At the HSE06 level, a Si dangling bond (backed by three Si) with added F near the interface of HfO2/SiO2 on Si(001) (model 2) (0.8 Å into the silicon from its upper (001) interface with SiO2 (interface 1)) (remark: one site in one model; the site was built around H, so may be tight; a lower structure may be missing; not checked against measurements) shows a binding energy (positive if bound) relative to interstitial F 6.6 Å into the Si (Fermi level at the VBM of Si) of 2.40 eV, a binding energy (positive if bound) relative to interstitial F 6.6 Å into the Si (Fermi level at mid-gap of Si) of 3.01 eV and a binding energy (positive if bound) relative to interstitial F 6.6 Å into the Si (Fermi level at the CBM of Si) of 2.73 eV.